Calculations on Cs2PbSnBr5Cl (Amm2, No. 38) with hybrid DFT (HSE06) yield a calculated VBM–CBM gap of 1.3 eV.

Calculations on SnSiGeO6 (P1) with SevenNet-l3i5 (machine-learned potential) yield a v_t (polycrystal) of 2.274 km/s and a Debye temperature from elastic constants of 303.0 K.

Calculations on a nanosheet of Hf2SSe2Te (Cm, No. 8) (1-layer slab) with DFT (LDA) (remark: doubtful: differences from other cells or methods may come from unequal k-meshes, smearings or other settings) yield a density of electronic states g(E) within roughly 0.2 eV on either side of the Fermi level of 0.104 states/eV per atom.

Calculations on a nanosheet of TiSn2S4Se2 (C2/m, No. 12) (2 layers thick) with DFT (LDA) yield a density of electronic states g(E) within roughly 0.2 eV on either side of the Fermi level of 0.184 states/eV per atom.

With PBE+D3, we obtain for the (11-20) MgZnO2 surface (R-3m, No. 166) (film 6.0 angstroms in thickness) a valence band maximum below the vacuum level of 5.0 eV.

With DFT (r2SCAN), we obtain for Sr2ZrSnO6 (Fm-3m) a volume of 14 Å3/atom.

Calculations on L11 NiCu with DFT-PBE yield a lattice parameter a of 2.515 angstrom, a unit-cell parameter c of 12.41 angstrom, a crystal density of 8.956 g/cm^3, a mean nearest-neighbor separation of 2.515 angstrom and a minimum atomic pair distance r_min of 2.515 angstrom.

Calculations on a sheet of AlB5N6 (Cm) (2 layers) with DFT (LDA) (remark: doubtful) yield a CBM depth below vacuum of 3.3 eV.

With DFT-PBE, we obtain for alpha-LiGaO2 (R-3m) (remark: doubtful: it includes the strain energy of another functional's geometry) a formation energy of -2.0 eV/atom.

Calculations on the neutral Ti_i defect in 1T-titanium disulfide (in the titanium-rich limit, using a cell of 27 atoms) with r²SCAN+rVV10 (remark: doubtful: it includes the strain energy of another functional's geometry) yield a formation enthalpy of -2.9 eV.

With PBE+D3(BJ), we obtain for a sheet of Mo2S3Se (C2/m) (1 layer) (remark: doubtful) a valence band maximum below the vacuum level of 5.5 eV.

Calculations on the Ga_Sn defect in AgSn2 (Fm-3m, No. 225) (substituted fraction x = 1/16) with DFT-PBEsol yield a ΔE_sub of 0.2 eV.